Calculations on alpha-Sr2VO4 (u: 4.7, j: 0.48, bands: r2scan, kelvin: 600) with r2SCAN+DMFT on the frontier bands at 600 K with U = 4.7 eV and J = 0.48 eV, paramagnetic yield a long-lived local moment along one axis from paramagnetic DMFT on the frontier bands of 1 μ_B.